[PBE] NiCu5 (C2/m), (001) in-plane biaxial strain of -0.75%: calculated energy gap = 0.00 eV
[PBEsol] SnGe (R-3m), (0001) in-plane biaxial strain of +2%: calculated energy gap = 0.00 eV